Computed values

According to DFT-PBEsol, a CoMo₄Ta₅(110) slab in P4/mmm (9.0 Å film) has a work function of 4.73 eV.

According to DFT-r2SCAN, a FeY₂C₂(001) slab in C2/m (16.9 Å film) has a work function of 2.26 eV.

At the DFT-PBEsol level, the (100) surface of CaMgGa2Al in I-4m2 (4.2 Å film) shows a work function of 3.46 eV.

According to rMS-RPBEl, an AgHfSc(001) slab in Pnma (6.0 Å film) has a work function of 3.50 eV.